First-principles data

| Formula | Symmetry | Method | Result |
|---|---|---|---|
| trigonal CaScPuO6 | P-31c, No. 163 | r2SCAN shifted to the HSE06 gap | refractive index n (λ → ∞) 2.16; ε_inf 4.65; 589 nm refractive index 2.26; birefringence Δn at long wavelengths 0.206; birefringence at a wavelength of 589 nm 0.238; Abbe no. 13 |
| TaO2At | Cmcm | r2SCAN+rVV10 | electron effective mass m* 0.49 m_e |
| orthorhombic HF | Cmcm, No. 63 | r2SCAN+rVV10 shifted to the HSE06 gap | index of refraction for a-polarized light (589 nm) 1.31; refractive index for 589 nm light polarised parallel to the b-axis 1.39; refractive index nc at 589 nm 1.28 |
| tetragonal ZrTi2Pd4Sb4 | I-42m, No. 121 | DFT-r2SCAN | mean Bader effective charge QB of Zr 1.69 e; mean Bader effective charge QB of Ti 1.49 e; mean Bader effective charge QB of Pd -1.00 e; mean Bader effective charge QB of Sb -0.16 e |
| monoclinic BiMoO4F | P2_1/c, No. 14 | r2SCAN+SOC | spin-splitting energy ΔE (VB) 0.00 meV; α (VB spin splitting) 0.00 eV Å; spin-splitting energy ΔE (CB) 0.00 meV; CB spin-splitting coefficient α 0.00 eV Å |
| Pb2HgO2IBr | Cm | r2SCAN+rVV10 | occupation n_2p per O atom 5.0; VBM-referenced center of mass of the occupied O 2p partial DOS -3.01 eV; occupation n_5p per I atom 5.4; VBM-referenced center of mass of the occupied I 5p partial DOS -1.49 eV; occupation n_4p per Br atom 5.5; VBM-referenced center of mass of the occupied Br 4p partial DOS -1.85 eV |
| SrIrF6 | R-3 | DFT-r2SCAN | ⟨μ_spin(Ir)⟩ including induced moments 1 μ_B |
| RbMgAlS3 | Cmcm | DFT-r2SCAN | average Bader volume per Rb atom 28.4 Å³; average Bader volume per Mg atom 5.8 Å³; average Bader volume per Al atom 5.0 Å³; average Bader volume per S atom 35.4 Å³ |
| Ca2GeSi | P21/m | DFT-r2SCAN | elastic stiffness C46 5.1 GPa |
| monoclinic NaSbH2Cl8 | C2/m, No. 12 | r2SCAN+rVV10 shifted to the HSE06 gap | refractive index for 589 nm light polarised parallel to the b-axis 1.75; refractive index at 589 nm in a direction 10° from the a axis 1.77; 589 nm index of refraction with vibration direction nearly normal to (001) 1.80 |
| orthorhombic Ba2Zn3Ga | Fmmm, No. 69 | DFT-r2SCAN | occupation n_4p per Ga atom 3.5; occupied Ga 4p band centre relative to EF -1.45 eV |
| triclinic C14H13NO6Zn | P-1, No. 2 | r2SCAN+rVV10 | bulk elastic modulus 27 GPa |
| monoclinic Y2Co | C2/m, No. 12 | DFT-r2SCAN | elastic stiffness C44 28.2 GPa; elastic stiffness C55 29.6 GPa; elastic stiffness C66 32.4 GPa; elastic stiffness C15 5.5 GPa; elastic stiffness C25 1.4 GPa; elastic stiffness C35 7.9 GPa |
| monoclinic Na2Sr3PaSe6 | C2/m, No. 12 | r2SCAN+rVV10 | magnitude of the Pa spin magnetic moment with spin-orbit coupling 0.91 μ_B; total ms (with SOC) 0.93 μB per formula unit |
| C4H16Br3CeO4 | P-1 | r2SCAN+rVV10 | formation energy relative to the convex hull 118 meV atom⁻¹; crystal binding energy relative to isolated atoms 3.92 eV per atom; density 2.55 g/cm^3 |
| LaAgBiSb | P4/nmm | r2SCAN+rVV10 | bulk elastic modulus 65 GPa |
| orthorhombic Na2Ba4Mo2O11 | Amm2, No. 38 | DFT-r2SCAN | average volume per atom 15.5 Å3/atom |
| monoclinic BaYFe4O7 | P2_1, No. 4 | r2SCAN+U | mean Bader effective charge QB of Ba 1.58 e; mean Bader effective charge QB of Y 2.26 e; mean Bader effective charge QB of Fe 1.45 e; mean Bader effective charge QB of O -1.38 e |
| hexagonal Hf3Sn | P6_3/mmc, No. 194 | DFT-r2SCAN | N_5d(EF) of Hf in states/(eV·Hf atom) 0.79; N_5s(EF) of Sn in states/(eV·Sn atom) 0.008; N_5p(EF) of Sn in states/(eV·Sn atom) 0.18 |
| BaZnBi2 | I4/mmm | r2SCAN+rVV10 | heat of formation -0.62 eV per atom |
| monoclinic AgMn6(P3O10)(P2O7)2 | P2_1/m, No. 11 | r2SCAN+U | heat of formation -2.38 eV per atom |
| rhombohedral La3Y3MgS8 | R-3m, No. 166 | DFT-r2SCAN | occupation n_5d per La atom 2.0; occupation n_4f per La atom 0.2; occupied La 4f band centre relative to EF -3.00 eV; occupation n_4d per Y atom 2.0; occupation n_3p per S atom 4.7; occupied S 3p band centre relative to EF -4.52 eV |
| hexagonal ZrAuZn | P-6m2, No. 187 | DFT-r2SCAN | optical absorption per unit volume of a small spherical particle in water between 400 and 700 nm 15 μm²/μm³; optical absorption per unit volume of a small spherical particle in water between 700 and 1350 nm 4.8 μm²/μm³ |
| monoclinic Tl3Y2PuTe6 | C2/m, No. 12 | r2SCAN+rVV10 | VBM-referenced center of mass of the occupied Pu 5f partial DOS -0.99 eV; occupation n_5s per Te atom 1.7; VBM-referenced center of mass of the occupied Te 5s partial DOS -10.89 eV; occupation n_5p per Te atom 4.5; VBM-referenced center of mass of the occupied Te 5p partial DOS -2.38 eV |